DFT results

Crystal  Space group  Theory  Result
Sc5ZrP6  C2/m  r²SCAN  elastic stiffness C11 206 GPa; elastic stiffness C12 54.3 GPa; elastic stiffness C13 67.8 GPa; elastic stiffness C22 206 GPa; elastic stiffness C23 67.9 GPa; elastic stiffness C33 192 GPa
Bi₄RhNiBa₂  Amm2, No. 38  r2SCAN+rVV10  partial DOS of Ba 5d states at E_F per eV and Ba atom 0.25; partial DOS of Ni 3d states at E_F per eV and Ni atom 0.58; partial DOS of Rh 4d states at E_F per eV and Rh atom 0.51; partial DOS of Bi 6s states at E_F per eV and Bi atom 0.028; partial DOS of Bi 6p states at E_F per eV and Bi atom 0.34
VP2H8Br6  I4/m  r2SCAN+rVV10  spin splitting between the valence band edges 0.30 eV; onset of opposite-spin states above the bottom of the conduction band 0.80 eV
CsLiZrSe3  P21/m  r2SCAN+rVV10 shifted to the HSE06 gap  index of refraction at 18° to the a-axis for a wavelength of 589 nm 2.56; index of refraction at 589 nm for light polarized 41° from the c-axis 2.85; index of refraction for b-polarized light (589 nm) 3.50
AuCuSb  P4/nmm, No. 129  r²SCAN  reflectance (λ = 450 nm) 67 %; reflectance (λ = 550 nm) 69 %; reflectance (λ = 633 nm) 70 %; reflectance (λ = 650 nm) 69 %
Ba4Zr3S10  I4/mmm  r2SCAN+rVV10  bulk modulus 70 GPa
Bi₂LuNaCs₂  Ibam, No. 72  r2SCAN+rVV10  n(Cs 5p) per atom summed over filled states 6.0; occupied Cs 5p band center relative to the valence band maximum -9.55 eV; n(Lu 5d) per atom summed over filled states 1.8; n(Lu 4f) per atom summed over filled states 14; occupied Lu 4f band center relative to the valence band maximum -5.10 eV; n(Bi 6s) per atom summed over filled states 1.7
TaInS₂  P6₃/mmc, No. 194  r2SCAN+rVV10  bare intraband plasma frequency ħω_p 3.18 eV; minimum principal-axis bare plasma energy ħω_p,min 2.59 eV; energy of the lowest-lying plasmon 20.11 eV; solar absorptivity of the opaque material 57 %; fraction of daylight transmitted by a 10-nm-thick film 45 %; width of the hyperbolic frequency range 0.00 eV
YKO₂  R3̄m, No. 166  r²SCAN  bulk modulus 89 GPa
Ni₂Ba₂RbF₉  R3m, No. 160  r2SCAN+U  enthalpy of formation -3.25 eV atom⁻¹
Ag₂RuLa₃  Immm, No. 71  r²SCAN  computed band gap E_g 0.00 eV
ScSmSi  I4/mmm, No. 139  r²SCAN  average interband ε₂ between 800 and 2500 nm 18
PuCuBr₆  C2/m, No. 12  r2SCAN+U+rVV10  saturation magnetisation μ_0M_s 0.14 T
KDy(SO₄)₂·H₂O  P2₁/c, No. 14  r²SCAN  electric field gradient (EFG) V_zz at potassium nuclei -0.98 ×10²¹ V/m²; EFG asymmetry parameter η at the K site 0.85; unsigned quadrupole coupling constant (QCC) of K 1.42 MHz; highest pure quadrupole resonance frequency of potassium 0.792 MHz
Tl3TaSeS3  R3m  r2SCAN+rVV10  E_hull 0.0 meV atom⁻¹; E_coh per atom 4.18 eV atom⁻¹; crystal density 7.02 g/cc; heat of formation with spin-orbit effects included -0.706 eV atom⁻¹
Fe15GaGe4  P4/mmm  r²SCAN  logarithmic derivative of the magnetic moment with respect to volume 0.64; incompressibility K 163 GPa
In₄Pt  P4/mmm, No. 123  r²SCAN  n(Pt 5d) per atom summed over filled states 9.0; platinum 5d band centre (filled states only, Fermi level at zero) -3.67 eV; n(In 5s) per atom summed over filled states 1.1; indium 5s band centre (filled states only, Fermi level at zero) -5.51 eV; n(In 5p) per atom summed over filled states 1.9; indium 5p band centre (filled states only, Fermi level at zero) -3.26 eV
Ti₄Cr₃SrO₁₂  Im3̄, No. 204  r2SCAN+U  elastic stiffness C11 391 GPa; elastic stiffness C12 132 GPa; elastic stiffness C44 113 GPa
LaMg2AgAu4  R-3m  r²SCAN  volume 20.8 Å³ per atom
AuFe₄Nb  F4̄3m, No. 216  r²SCAN  D(E_F) 0.95 per eV per atom
Cu₅Rh₂  C2/c, No. 15  r²SCAN  real permittivity ε′ at 633 nm -11; ε″(633 nm) 27
AgPdYCa  F4̄3m, No. 216  r²SCAN  shear modulus of elasticity 26.2 GPa; E 69.7 GPa; lateral contraction ratio ν 0.33; crystal density 6.31 g/cc; incompressibility K 68.2 GPa; Ranganathan–Ostoja-Starzewski anisotropy index 0.00
NaTlCo2Cl8  P-1  r2SCAN+U+rVV10  n-type DOS effective mass 14 m0; CB effective density of states at 300 K 1.3e+21 per cm³; energy separation to the next conduction band of the same spin 0.00 eV; hole mass 4.8 m0; effective hole mass for density of states calculations 6.1 m0; hole effective density of states (Nv) at 300 K 3.8e+20 per cm³
Pd₅Mg₂Sb  Pbam, No. 55  r²SCAN  enthalpy of formation -0.64 eV atom⁻¹